Calculations on hydrogen interstitial (H_i) in amorphous Ga-Zn oxide with Ga:Zn = 1:5 (+1 charge, hydroxyl H on an O linked to Zn at 1.92, 1.95 Å, next O at 1.77 Å from H) with DFT (r2SCAN) (remark: a learned potential made the glass; this method's wavenumbers just missed their lab check) yield an O-H stretching mode frequency (harmonic) of 3186 1/cm, an O-H bond length of 0.991 Å and a Bader net charge on hydrogen of 0.62 e.

Calculations on H interstitial in 2:3:1 (In:Ga:Zn) amorphous In-Ga-Zn oxide (charge state -1, OH group bound to Zn (2.05 Å) and In (2.16 Å) through O, H···O distance to the next O 2.14 Å) with DFT (r2SCAN) (remark: a learned potential made the glass; this method's wavenumbers just missed their lab check) yield an O-H stretching mode frequency (harmonic) of 3707 1/cm, an O-H bond length of 0.968 Å and a Bader net charge on hydrogen of 0.57 e.

Calculations on H interstitial in 1:1:2 (In:Ga:Zn) amorphous In-Ga-Zn oxide (charge state -1, OH group bound to Zn (1.93 Å) and Ga (1.99 Å) through O, H···O distance to the next O 1.62 Å) with DFT (r2SCAN) (remark: a learned potential made the glass; this method's wavenumbers just missed their lab check) yield an O-H stretching mode frequency (harmonic) of 3150 1/cm, an O-H bond length of 0.991 Å and a Bader net charge on hydrogen of 0.60 e.

With DFT (r2SCAN), we obtain for hydrogen interstitial (H_i) in amorphous In-Ga oxide with In:Ga = 1:1 (charge +1, hydroxyl O bonded to In at 2.13 and 2.16 Å and Ga at 2.28 Å, next O at 1.85 Å from H) (remark: a learned potential made the glass; this method's wavenumbers just missed their lab check) an O-H stretching mode frequency (harmonic) of 3333 1/cm, an O-H bond length of 0.985 Å and a Bader net charge on hydrogen of 0.63 e.

Calculations on H interstitial in 1:3:6 (In:Ga:Zn) amorphous In-Ga-Zn oxide (charge state +1, OH group bound to Ga (1.89 Å) and Zn (2.06 Å) through O, H···O distance to the next O 2.64 Å) with DFT (r2SCAN) (remark: a learned potential made the glass; this method's wavenumbers just missed their lab check) yield an O-H stretching mode frequency (harmonic) of 3762 1/cm, an O-H bond length of 0.965 Å and a Bader net charge on hydrogen of 0.57 e.

Calculations on H interstitial in 4:1:1 (In:Ga:Zn) amorphous In-Ga-Zn oxide (-1 charge, hydroxyl H on an O linked to In at 2.20, 2.32 Å, next O at 1.81 Å from H) with DFT (r2SCAN) (remark: a learned potential made the glass; this method's wavenumbers just missed their lab check) yield an O-H stretching mode frequency (harmonic) of 3423 1/cm, an O-H bond length of 0.980 Å and a Bader net charge on hydrogen of 0.58 e.

With DFT (r2SCAN), we obtain for H interstitial in 3:1:2 (In:Ga:Zn) amorphous In-Ga-Zn oxide (+1 charge, hydroxyl H on an O linked to Zn at 1.88, 1.97 Å, next O at 2.18 Å from H) (remark: a learned potential made the glass; this method's wavenumbers just missed their lab check) an O-H stretching mode frequency (harmonic) of 3628 1/cm, an O-H bond length of 0.972 Å and a Bader net charge on hydrogen of 0.60 e.

With DFT (r2SCAN), we obtain for H interstitial in amorphous InGaZnO<sub>4</sub> (cooling rate 270 K/ps) (charge -1, as a hydroxyl whose O is bonded to Ga at 1.86 Å, with the next O 1.82 Å from H) (remark: a learned potential made the glass; this method's wavenumbers just missed their lab check) an O-H stretching mode frequency (harmonic) of 3518 1/cm, an O-H bond length of 0.974 Å and a Bader net charge on hydrogen of 0.56 e.

Calculations on interstitial H in amorphous In-Ga-Zn oxide (In:Ga:Zn = 10:1:1) (charge -1, as a hydroxyl whose O is bonded to In at 2.12 Å, In at 2.12 Å, with the next O 1.69 Å from H) with DFT (r2SCAN) (remark: a learned potential made the glass; this method's wavenumbers just missed their lab check) yield an O-H stretching mode frequency (harmonic) of 3142 1/cm, an O-H bond length of 0.992 Å and a Bader net charge on hydrogen of 0.61 e.

Calculations on hydrogen interstitial (H_i) in amorphous Ga-Zn oxide with Ga:Zn = 2:1 (charge state +1, OH group bound to Ga (1.84 Å) and Zn (2.00 Å) through O, H···O distance to the next O 2.16 Å) with DFT (r2SCAN) (remark: a learned potential made the glass; this method's wavenumbers just missed their lab check) yield an O-H stretching mode frequency (harmonic) of 3600 1/cm, an O-H bond length of 0.973 Å and a Bader net charge on hydrogen of 0.63 e.

With DFT (r2SCAN), we obtain for interstitial H in amorphous In-Ga-Zn oxide (In:Ga:Zn = 1:3:2) (charge +1, as a hydroxyl whose O is bonded to Zn at 2.00 Å, Zn at 2.06 Å, In at 2.26 Å, with the next O 1.54 Å from H) (remark: a learned potential made the glass; this method's wavenumbers just missed their lab check) an O-H stretching mode frequency (harmonic) of 2983 1/cm, an O-H bond length of 1.000 Å and a Bader net charge on hydrogen of 0.62 e.

Calculations on H interstitial in 5:1:3 (In:Ga:Zn) amorphous In-Ga-Zn oxide (charge state +1, OH group bound to Ga (1.87 Å) and In (2.18 Å) through O, H···O distance to the next O 1.67 Å) with DFT (r2SCAN) (remark: a learned potential made the glass; this method's wavenumbers just missed their lab check) yield an O-H stretching mode frequency (harmonic) of 3236 1/cm, an O-H bond length of 0.990 Å and a Bader net charge on hydrogen of 0.63 e.

Calculations on hydrogen interstitial (H_i) in amorphous In-Ga oxide with In:Ga = 1:2 (charge state -1, H forms a hydroxyl on an O with one Ga (1.96 Å) and two In neighbours (2.18, 2.60 Å), nearest other O 2.08 Å from H) with DFT (r2SCAN) (remark: a learned potential made the glass; this method's wavenumbers just missed their lab check) yield an O-H stretching mode frequency (harmonic) of 3507 1/cm, an O-H bond length of 0.979 Å and a Bader net charge on hydrogen of 0.62 e.

With DFT (r2SCAN), we obtain for interstitial H in amorphous In2O3 (charge +1, as a hydroxyl whose O is bonded to In at 2.23 Å, In at 2.28 Å, In at 2.29 Å, with the next O 1.91 Å from H) (remark: a learned potential made the glass; this method's wavenumbers just missed their lab check) an O-H stretching mode frequency (harmonic) of 3326 1/cm, an O-H bond length of 0.986 Å and a Bader net charge on hydrogen of 0.62 e.

Calculations on H interstitial in 3:2:1 (In:Ga:Zn) amorphous In-Ga-Zn oxide (in charge state -1, bonded as H–O(Zn)3 with O–Zn distances 2.01, 2.09, 2.40 Å, next O 2.2 Å from H) with DFT (r2SCAN) (remark: a learned potential made the glass; this method's wavenumbers just missed their lab check) yield an O-H stretching mode frequency (harmonic) of 3727 1/cm, an O-H bond length of 0.965 Å and a Bader net charge on hydrogen of 0.57 e.

Calculations on H_i in amorphous Ga<sub>2</sub>O<sub>3</sub> (-1 charge, hydroxyl H on an O linked to Ga at 1.89, 1.99 Å, next O at 1.69 Å from H) with DFT (r2SCAN) (remark: a learned potential made the glass; this method's wavenumbers just missed their lab check) yield an O-H stretching mode frequency (harmonic) of 3265 1/cm, an O-H bond length of 0.987 Å and a Bader net charge on hydrogen of 0.62 e.

With DFT (r2SCAN), we obtain for H interstitial in 2:2:1 (In:Ga:Zn) amorphous In-Ga-Zn oxide (charge state -1, H forms a hydroxyl on an O with one Zn (2.07 Å) and two In neighbours (2.22, 2.32 Å), nearest other O 2.12 Å from H) (remark: a learned potential made the glass; this method's wavenumbers just missed their lab check) an O-H stretching mode frequency (harmonic) of 3656 1/cm, an O-H bond length of 0.969 Å and a Bader net charge on hydrogen of 0.58 e.

With DFT (r2SCAN), we obtain for hydrogen interstitial (H_i) in amorphous Ga-Zn oxide with Ga:Zn = 5:1 (charge state -1, OH group bound to Ga (1.88 Å) and Zn (2.20 Å) through O, H···O distance to the next O 2.08 Å) (remark: a learned potential made the glass; this method's wavenumbers just missed their lab check) an O-H stretching mode frequency (harmonic) of 3750 1/cm, an O-H bond length of 0.964 Å and a Bader net charge on hydrogen of 0.59 e.

With DFT (r2SCAN), we obtain for hydrogen interstitial (H_i) in amorphous In-Ga oxide with In:Ga = 1:5 (charge +1, hydroxyl O bonded to Ga at 1.95 and 2.24 Å and In at 2.24 Å, next O at 1.57 Å from H) (remark: a learned potential made the glass; this method's wavenumbers just missed their lab check) an O-H stretching mode frequency (harmonic) of 3066 1/cm, an O-H bond length of 0.995 Å and a Bader net charge on hydrogen of 0.63 e.

Calculations on H interstitial in 1:4:1 (In:Ga:Zn) amorphous In-Ga-Zn oxide (+1 charge, hydroxyl H on an O linked to Ga at 1.91, 1.93 Å, next O at 1.88 Å from H) with DFT (r2SCAN) (remark: a learned potential made the glass; this method's wavenumbers just missed their lab check) yield an O-H stretching mode frequency (harmonic) of 3413 1/cm, an O-H bond length of 0.983 Å and a Bader net charge on hydrogen of 0.63 e.

With DFT (r2SCAN), we obtain for H interstitial in 4:1:1 (In:Ga:Sn) amorphous In-Ga-Sn oxide (-1 charge, hydroxyl H on an O linked to In at 2.15, 2.16 Å, next O at 1.75 Å from H) (remark: a learned potential made the glass; this method's wavenumbers just missed their lab check) an O-H stretching mode frequency (harmonic) of 3414 1/cm, an O-H bond length of 0.979 Å and a Bader net charge on hydrogen of 0.60 e.

With DFT (r2SCAN), we obtain for hydrogen interstitial (H_i) in amorphous In-W oxide with In:W = 14:1 (in charge state +1, bonded as H–O(In)3 with O–In distances 2.11, 2.20, 2.25 Å, next O 1.64 Å from H) (remark: a learned potential made the glass; this method's wavenumbers just missed their lab check) an O-H stretching mode frequency (harmonic) of 2936 1/cm, an O-H bond length of 1.007 Å and a Bader net charge on hydrogen of 0.62 e.

Calculations on hydrogen interstitial (H_i) in amorphous In-Zn oxide with In:Zn = 2:1 (charge state +1, H forms a hydroxyl on an O with one Zn (2.09 Å) and two In neighbours (2.23, 2.31 Å), nearest other O 2.05 Å from H) with DFT (r2SCAN) (remark: a learned potential made the glass; this method's wavenumbers just missed their lab check) yield an O-H stretching mode frequency (harmonic) of 3440 1/cm, an O-H bond length of 0.982 Å and a Bader net charge on hydrogen of 0.60 e.

With DFT (r2SCAN), we obtain for H interstitial in 2:1:3 (In:Ga:Zn) amorphous In-Ga-Zn oxide (charge: -1, species: hydroxyl, metal neighbors of O: In 2.16 Å, Zn 2.21 Å, In 2.27 Å, H to next O: 1.76 Å) (remark: a learned potential made the glass; this method's wavenumbers just missed their lab check) an O-H stretching mode frequency (harmonic) of 3158 1/cm, an O-H bond length of 0.993 Å and a Bader net charge on hydrogen of 0.61 e.